## W2STe3 (Pm), two-dimensional structure, 1 ML
r2SCAN+rVV10 results
remark: doubtful: the gap is so narrow that the bands may be crossed or inverted
computed band gap: 0.10 eV

## Na2CrF4 (P21/c)
vdW-DF-C09 results
computed band gap: 1.20 eV

## Ba2NiF6, (0001) film, about 9 Å thick (on the ordered crystal's own axes), with Ca for the outermost Ba
GGA-PBEsol results
computed band gap: 1.69 eV

## Hf2CuGa(110) surface (Fm-3m), 4.6 Å thick film
HSE results
computed band gap: 0.00 eV

## Pt4AuSn (P2_1/m)
HSE results
computed band gap: 0.00 eV

## Ba2Pd2LiAgZn2 (Pm)
HSE results
computed band gap: 0.00 eV

## Sn3GeSe4S4 (P1)
HSE06+D3(BJ) results
computed band gap: 2.43 eV

## HfSnSe4 (P21/m), sheet, 1 layer
HSEsol results
computed band gap: 1.29 eV